amorphous form of InGaZnO4, Zn atom (bonded to 4 O; 3.92 Å from the defect) at interstitial H (charge +1; as a hydroxyl; nearest metals Zn at 2.3 Å, Zn at 2.3 Å, Zn at 2.5 Å, In at 2.6 Å and Ga at 2.9 Å) by HSE06 on r2SCAN geometries (remark: such values missed their lab check; a learned potential made the glass) → ⁶⁷Zn NMR quadrupolar coupling parameter C_Q 24.2 MHz